Computed values

Sc3GaN4 (scandium gallium nitride) (space group C2/m), (010) slab, 4.7 Å film by DFT (r2SCAN) -> specific surface energy 2.90 J/m^2
FePdNi4 (space group C2/m), (100) surface, 11.3 Å film by hybrid DFT (HSE06) (remark: doubtful: it includes the strain energy of another functional's geometry) -> specific surface energy 1.82 J/m^2
SrMgPd intermetallic (space group Pnma), (100) slab, 15.0 Å film by DFT (PBEsol) -> specific surface energy 0.93 J/m^2
tetrataenite (FeNi), (110) slab, 8.7 Å film by DFT (LDA) (remark: doubtful: it includes the strain energy of another functional's geometry) -> specific surface energy 3.35 J/m^2
Y2ZrSb3 (yttrium zirconium antimonide) (space group I4/mmm), (110) slab, 12.0 Å film by DFT (LDA) (remark: doubtful: it includes the strain energy of another functional's geometry) -> specific surface energy 0.72 J/m^2
Y3Ir intermetallic (space group Pnma), (010) slab, 9.2 Å film by r2SCAN+SOC (remark: doubtful: it includes the strain energy of another functional's geometry) -> specific surface energy 1.02 J/m^2
SrN6 (strontium nitride) (space group Fddd), (010) slab, 8.6 Å film by TPSS (remark: doubtful: it includes the strain energy of another functional's geometry) -> specific surface energy 0.27 J/m^2
Y2PdGa intermetallic (space group Fm-3m), (110) slab, 5.0 Å film by r2SCAN+D3(BJ)-ATM -> specific surface energy 1.20 J/m^2
SrMgTiPt2 intermetallic (space group I-4m2), (100) slab, 4.3 Å film by DFT (PBEsol) -> specific surface energy 1.19 J/m^2
FeIrGa intermetallic (space group P-62m), (10-10) slab, 4.1 Å film by DFT (PBEsol) -> specific surface energy 2.08 J/m^2
Sc6BiSe3 (space group P21/m), (010) surface, 7.7 Å film by DFT (r2SCAN) -> specific surface energy 1.00 J/m^2
Ag4Cu intermetallic (space group P4/mmm), (101) slab, 8.4 Å film by PET-MAD-S 1.6 (machine-learned potential) -> specific surface energy 1.13 J/m^2
V6Mo2Mn intermetallic (space group C2/m), (001) slab, 18.9 Å film by DFT (PBEsol) -> specific surface energy 3.34 J/m^2
VRu3 intermetallic (space group Pm-3m), (111) slab, 8.7 Å film by rMS-RPBEl (remark: doubtful: it includes the strain energy of another functional's geometry) -> specific surface energy 2.38 J/m^2
KAuSe (potassium gold selenide) (space group Cmcm), (100) slab, 9.7 Å film by hybrid DFT (HSE06) -> specific surface energy 0.17 J/m^2
VIr3In2 intermetallic (space group P4/mmm), (110) slab, 4.1 Å film by SevenNet-0 (machine-learned potential) -> specific surface energy 1.30 J/m^2
SrMgCu2Zn2 (space group P-3m1), (11-20) surface, 4.3 Å film by DFT (r2SCAN) -> specific surface energy 1.00 J/m^2
Zr6GeBi2 (space group P-62m), (10-10) surface, 19.8 Å film by DFT (PBEsol) -> specific surface energy 1.41 J/m^2
D022-TiNi3 (100), 5.3 Å film by AM05 (remark: doubtful: it includes the strain energy of another functional's geometry) -> specific surface energy 3.04 J/m^2
Co4Pt3 (space group I4/mmm), (001) surface, 12.5 Å film by MEAM (force field) -> specific surface energy 2.22 J/m^2
BaAg2BiAs (barium silver bismuth arsenide) (space group P4/nmm), (100) slab, 9.4 Å film by MACE-MPA-0 (machine-learned potential) -> specific surface energy 0.49 J/m^2
V6Ga2C (space group I4/mmm), (101) surface, 17.6 Å film by r2SCAN+SOC (remark: doubtful: it includes the strain energy of another functional's geometry) -> specific surface energy 2.46 J/m^2
Ba3MgGe2 (barium magnesium germanide) (space group Ibam), (010) slab, 7.7 Å film by DFT (PBEsol) -> specific surface energy 0.43 J/m^2
hcp gold (11-20) (space group P63/mmc), 4.3 Å film by EAM (force field) -> specific surface energy 0.95 J/m^2; vs experimental value: Au (Fm-3m): mean surface energy 1.41 J/m² (at melting point, in vacuum, zero creep)
ReGa3 (space group P42/mnm), (100) surface, 6.5 Å film by BEEF-vdW (remark: doubtful: it includes the strain energy of another functional's geometry) -> specific surface energy 1.51 J/m^2
Co3Al4 intermetallic (space group R3m), (11-20) slab, 6.8 Å film by HISS (remark: doubtful: it includes the strain energy of another functional's geometry) -> specific surface energy 1.45 J/m^2
Y2ZrIr3 intermetallic (space group P63/mmc), (10-10) slab, 9.8 Å film by DFT (LDA) (remark: doubtful: it includes the strain energy of another functional's geometry) -> specific surface energy 2.29 J/m^2
TiPdSi (titanium palladium silicide) (space group Pnma), (110) slab, 9.7 Å film by r2SCAN+D3(BJ) (remark: doubtful: it includes the strain energy of another functional's geometry) -> specific surface energy 2.65 J/m^2
Cd2 S4 Se1 Zn3 (100) (space group Imm2), 3.9 Å film by DFT (r2SCAN) -> specific surface energy 0.38 J/m^2
L-Mg2NF (110), 8.9 Å film by hybrid DFT (HSE06) -> specific surface energy 2.20 J/m^2
Cu2 S1 Se3 Si1 Zn1 (010) (space group Cm), 3.8 Å film by r2SCAN+rVV10 -> specific surface energy 0.61 J/m^2
PdAgZnIn (space group F-43m), (110) surface, 4.5 Å film by DFT (r2SCAN) -> specific surface energy 0.82 J/m^2